Calculated properties

Crystal, System, Theory, Remark, Transition level above valence band of amorphous In2O3 (+2/+1) [eV], Transition level above valence band of amorphous In2O3 (+1/0) [eV]
"missing O atom with S added, near the boundary of amorphous HfO₂ on amorphous In₂O₃", 0.6 angstroms inside the In₂O₃ (amorphous) from interface 1, TASK, one site in one model; a metastable level in HSE06; the glass itself may hold the carrier; includes a wider rearrangement of the stack; the same calculation in HSE06 missed its lab check, 1.37, 0.43